crystal & space group & case & theory & remark & result \\
\hline
rhombohedral ScAgF4 & No. 166 & - & PET-MAD-S 1.6+D3(BJ) (machine-learned potential) & - & wavenumber of the lowest-lying optical phonon at the Brillouin zone centre (negative if imaginary) 93.75 1/cm \\
rhombohedral PbSiAs2 & No. 160 & +0.75% isotropic strain within the (0001) plane & PBE+D3(BJ) & - & wavenumber of the lowest-lying optical phonon at the Brillouin zone centre (negative if imaginary) 40.27 1/cm \\
chalcopyrite BeGeP2 & - & +3% strain applied along the [001] axis & PET-OMat-S (machine-learned potential) & - & wavenumber of the lowest-lying optical phonon at the Brillouin zone centre (negative if imaginary) 137.8 1/cm \\
hexagonal ordered W0.5Mo0.5S2 & No. 187 & -2% isotropic strain within the (0001) plane & GFN1-xTB (tight binding) & doubtful: it relaxed to a cell whose proportions differ from the given one's by over 8% & wavenumber of the lowest-lying optical phonon at the Brillouin zone centre (negative if imaginary) 24.31 1/cm \\
cubic PbSrHfTiO6 & No. 216 & - & MACE-MPA-0 (machine-learned potential) & - & wavenumber of the lowest-lying optical phonon at the Brillouin zone centre (negative if imaginary) -122.5 1/cm \\
trigonal ordered Sc0.5Ga0.5N & No. 156 & - & GGA-PBEsol & - & wavenumber of the lowest-lying optical phonon at the Brillouin zone centre (negative if imaginary) 144.9 1/cm; mean electronic dielectric constant ε∞ 6.605; n∞ (orientational average) 2.570; ne − no -0.039 \\
orthorhombic lanthanum orthochromite & - & - & GGA-PBE & not the ground state & wavenumber of the lowest-lying optical phonon at the Brillouin zone centre (negative if imaginary) 82.79 1/cm \\
RuSi2 & Fm-3m & - & GGA-PBE & - & wavenumber of the lowest-lying optical phonon at the Brillouin zone centre (negative if imaginary) 247.8 1/cm \\
rhombohedral ordered Ge0.25Si0.75 & No. 160 & - & GGA-PBE & - & wavenumber of the lowest-lying optical phonon at the Brillouin zone centre (negative if imaginary) 95.68 1/cm \\
trigonal tricalcium diphosphide & No. 164 & +2% strain applied along the [11-20] axis & GGA-PBEsol & - & wavenumber of the lowest-lying optical phonon at the Brillouin zone centre (negative if imaginary) 147.2 1/cm; mean electronic dielectric constant ε∞ 8.227; n∞ (orientational average) 2.868 \\
tetragonal Fe6CoPt & No. 123 & - & PET-OMat-S (machine-learned potential) & - & wavenumber of the lowest-lying optical phonon at the Brillouin zone centre (negative if imaginary) 118.6 1/cm \\
hexagonal Na6CS & No. 187 & - & PET-OMat-S (machine-learned potential) & - & wavenumber of the lowest-lying optical phonon at the Brillouin zone centre (negative if imaginary) 67.44 1/cm \\